DFT results

potassium cobalt rhodium selenide (KCoRhSe₃) (P2₁/m, monoclinic) | DFT-r2SCAN | magnetic moment: 0.0 μB per atom
LaYCu₂O₂S₂ (P4mm, tetragonal) | DFT-r2SCAN | bulk modulus: 94 GPa
Sr₂Ag intermetallic (C2/m, monoclinic) | DFT-r2SCAN | nearest neighbours (Ag–Ag): 2.91 Å | nearest neighbours (Sr–Ag): 3.30 Å
C12H12CoN4O4 (C2/c) | r2SCAN+rVV10 | theoretical least direct gap: 1.69 eV
lithium thallium niobium chloride (LiTlNbCl₆) (P3̄1c, trigonal) | r2SCAN+rVV10 | formation energy: -1.6 eV per atom
Cs₂NbI₅Br (I4mm, tetragonal) | r2SCAN+rVV10 shifted to the HSE06 gap | refractive index at 589 nm (across c): 2.36 | refractive index at 589 nm (along c): 2.73
iron selenide (Fe₃Se₄) (C2/m, monoclinic) | DFT-r2SCAN | shear modulus: 15.4 GPa | Young's modulus: 39.0 GPa | Poisson ratio: 0.27 | density: 5.58 g/cm³ | hydrostatic bulk modulus: 18.6 GPa | universal anisotropy index: 7.1; vs lab value: density = 6.52 g/cm³ (monoclinic, pseudo NiAs type, powder, 293 K, X-ray density from cell, neutron diffraction)
thallium silver neptunium chloride (Tl₂AgNpCl₈) (P2/m, monoclinic) | r2SCAN+U | formation energy: -1.4 eV per atom
TiNb₄Ir₅ intermetallic (P4/mmm, tetragonal) | DFT-r2SCAN | mean Bader charge (Ti): 1.56 e | mean Bader charge (Nb): 1.23 e | mean Bader charge (Ir): -1.30 e
HfTi₄Os intermetallic (C2/m, monoclinic) | DFT-r2SCAN | permittivity at 633 nm (ε1): 9.7 | permittivity at 633 nm (ε2): 23
potassium lead osmium oxide (KPb₂OsO₆) (P2₁/c, monoclinic) | DFT-r2SCAN | site moments (Os): 0.47 μB
ZrAuZn (P-6m2) | DFT-r2SCAN | plasma frequency: 5.29 eV | rms Fermi velocity: 5.98 ×10⁵ m/s | resistivity times mean free path: 10.7 ×10⁻¹⁶ Ω m² | lowest plasma frequency: 3.74 eV | highest plasma frequency: 7.48 eV | resistivity times mean free path along best axis: 5.38 ×10⁻¹⁶ Ω m²
cadmium tin phosphide (CdSnP₁₄) (Pnma, orthorhombic), 119Sn Mössbauer spectrum | DFT-r2SCAN | isomer shift against CaSnO3 or SnO2 (Sn): 3.26 mm/s | quadrupole splitting (Sn): 1.65 mm/s | field gradient Vzz (Sn): -19.8 ×10²¹ V/m² | field gradient's asymmetry (Sn): 0.05
barium calcium zinc germanide (BaCa₂Zn₂Ge₂) (R3̄m, rhombohedral) | DFT-r2SCAN | elastic constant (C11): 82.2 GPa | elastic constant (C12): 14.0 GPa | elastic constant (C13): 32.1 GPa | elastic constant (C33): 44.9 GPa | elastic constant (C44): 32.8 GPa | elastic constant (C14): 8.1 GPa
titanium chloride (TiCl₄) (P2₁/c, monoclinic) | r2SCAN+rVV10 | field gradient Vzz (Ti): 0.29 ×10²¹ V/m² | field gradient's asymmetry (Ti): 0.63 | quadrupole coupling size (Ti): 1.75 MHz | highest NQR line (Ti): 0.359 MHz
Zn₃In₃Ga₈ intermetallic (Immm, orthorhombic) | DFT-r2SCAN | formation energy: 0.1 eV per atom